DFT results

Zr2TiPt2Ni (space group #11) by BEEF-vdW (remark: doubtful: it includes the strain energy of another functional's geometry) -> formation energy referenced to the P21/m phases of Ti3Pt2Ni and Zr3Pt2Ni 18.85 meV atom⁻¹